Q: What does PBEsol+DMFT give for VPd14Ga [P4/mmm]?
A: The largest screened d-shell local moment in the paramagnetic phase is 0.982 μB and the max. instantaneous d moment is 2.102 μB.

Task: estimate the PBEsol+DMFT result for Co substituting for Fe (site 1 of 3) in Fe5Ge3 [C2/c] (1 in 20).
Answer: largest screened d-shell local moment in the paramagnetic phase 2.000 μB and max. instantaneous d moment 2.397 μB

Q: What does PBEsol+DMFT give for ReB2-type RuB₂ [P6₃/mmc]?
A: The largest screened d-shell local moment in the paramagnetic phase is 0.039 μB, the max. instantaneous d moment is 1.528 μB and the m*/m_band is 1.107.

Task: estimate the PBEsol+DMFT result for a (100)-oriented surface of tetragonal copper oxide (CuO) [I4/m] (3.4 Å film).
Answer: largest screened d-shell local moment in the paramagnetic phase 0.893 μB and max. instantaneous d moment 0.956 μB

Q: What does PBEsol+DMFT give for orthorhombic chromium indium sulfide (CrIn₂S₄) [Imma]?
A: The largest screened d-shell local moment in the paramagnetic phase is 3.485 μB and the max. instantaneous d moment is 3.677 μB.

Task: estimate the PBEsol+DMFT result for Cr substituting for B in cubic BAs [F-43m] (1 in 27).
Answer: largest screened d-shell local moment in the paramagnetic phase 3.256 μB and max. instantaneous d moment 3.518 μB

Q: What does PBEsol+DMFT give for Ta_Nb (site 1 of 2) in hexagonal Nb₄B₂SnAs [P-6m2] (1 in 16)?
A: The largest screened d-shell local moment in the paramagnetic phase is 0.076 μB and the max. instantaneous d moment is 1.707 μB.

Q: What does PBEsol+DMFT give for the (10-10) surface of NiAgCu4 [P-3m1] (4.5 Å film)?
A: The largest screened d-shell local moment in the paramagnetic phase is 0.370 μB, the max. instantaneous d moment is 1.010 μB and the m*/m_band is 1.945.

Task: estimate the PBEsol+DMFT result for a (010)-oriented surface of monoclinic IrRhAl₄ intermetallic [C2/m] (3.6 Å film).
Answer: largest screened d-shell local moment in the paramagnetic phase 0.000 μB, max. instantaneous d moment 1.105 μB and m*/m_band 1.018

Task: estimate the PBEsol+DMFT result for RuNi2Cu2Al5 [Amm2].
Answer: largest screened d-shell local moment in the paramagnetic phase 0.057 μB, max. instantaneous d moment 1.349 μB and m*/m_band 1.088

Task: estimate the PBEsol+DMFT result for Y_Ba (site 2 of 2) in trigonal barium iron tin oxide (Ba₃FeSn₂O₉) [P-3m1] (1 in 9).
Answer: largest screened d-shell local moment in the paramagnetic phase 4.613 μB and max. instantaneous d moment 4.650 μB

Task: estimate the PBEsol+DMFT result for a neutral Au vacancy in AuCu2InS4 [I-42m] (32-atom cell).
Answer: largest screened d-shell local moment in the paramagnetic phase 0.025 μB and max. instantaneous d moment 0.457 μB